Calculated properties

- Hf in Im-3m: PBE (remark: doubtful: it includes the strain energy of another functional's geometry) energy relative to hcp 181.0 meV per atom